First-principles data

formula, space group, method, remark, alloy formation enthalpy from the R-3c parent compounds BaSnS3 and BaTiS3 [meV/atom]
Ba2TiSnS6, R-3, GGA-PBEsol, doubtful: the cell and its end members may not have kept one structure, 27.89